Task: estimate the r²SCAN result for the N-Si pair (N_O–Si_Hf) in orthorhombic hafnium oxide (Pca2_1) (charge +3, at a 3-fold site of O, C1 symmetry, atom: the defect's N, with 2 O and 1 Si as neighbours).
Answer: single-atom spring constant k_max along the stiffest direction with all other atoms clamped 33.1 eV/Å², on-site force constant along the intermediate principal axis (all other atoms fixed) 18.8 eV/Å² and minimum principal value of the onsite force-constant tensor Φ_ii (all other atoms clamped) 15.9 eV/Å²

Q: What does r²SCAN give for the Si-vacancy pair (Si_Ge–V_O) in rutile germanium dioxide (P4_2/mnm) (charge 0, C2v symmetry, atom: the defect's Si, with 5 O as neighbours)?
A: The single-atom spring constant k_max along the stiffest direction with all other atoms clamped is 34.8 eV/Å², the on-site force constant along the intermediate principal axis (all other atoms fixed) is 30.2 eV/Å² and the minimum principal value of the onsite force-constant tensor Φ_ii (all other atoms clamped) is 25.7 eV/Å².

Q: What does r²SCAN give for the Bi-N pair (Bi_Ge–N_Ge) in germanium (at the measured lattice, charge 0, C3v symmetry, atom: the defect's N, with 3 Ge as neighbours)?
A: The single-atom spring constant k_max along the stiffest direction with all other atoms clamped is 14.4 eV/Å², the on-site force constant along the intermediate principal axis (all other atoms fixed) is 14.4 eV/Å² and the minimum principal value of the onsite force-constant tensor Φ_ii (all other atoms clamped) is 2.42 eV/Å².

Q: What does r²SCAN give for the Si-H pair (Si_B–H_i) in cubic boron nitride (F-43m) (charge 0, C3v symmetry, atom: the defect's Si, with 1 H and 4 N as neighbours)?
A: The single-atom spring constant k_max along the stiffest direction with all other atoms clamped is 49.2 eV/Å², the on-site force constant along the intermediate principal axis (all other atoms fixed) is 47.3 eV/Å² and the minimum principal value of the onsite force-constant tensor Φ_ii (all other atoms clamped) is 47.2 eV/Å².

Task: estimate the r²SCAN result for C on O's site next to Sc on Hf's site in HfZrO4 (Pc) (polar orthorhombic phase, Hf and Zr in alternate (001) planes, charge +1, at a 3-fold site of O, C1 symmetry, atom: the defect's C, with 2 O, 1 Zr, 1 Sc and 1 Hf as neighbours) (remark: the structure may be metastable in r2SCAN; the ground state's spin is unsure).
Answer: single-atom spring constant k_max along the stiffest direction with all other atoms clamped 28.3 eV/Å², on-site force constant along the intermediate principal axis (all other atoms fixed) 19.6 eV/Å² and minimum principal value of the onsite force-constant tensor Φ_ii (all other atoms clamped) 8.09 eV/Å²

Q: What does r²SCAN give for the C-N pair (C_Si–N_C) in 4H-silicon carbide (4H polytype, charge -1, Cs symmetry, atom: the defect's C, with 3 C as neighbours)?
A: The single-atom spring constant k_max along the stiffest direction with all other atoms clamped is 25.0 eV/Å², the on-site force constant along the intermediate principal axis (all other atoms fixed) is 24.7 eV/Å² and the minimum principal value of the onsite force-constant tensor Φ_ii (all other atoms clamped) is 9.59 eV/Å².